Within r²SCAN+D4, LaI2F [P63/mmc, No. 194] is found to have a formation energy per atom of -2.73 eV/atom.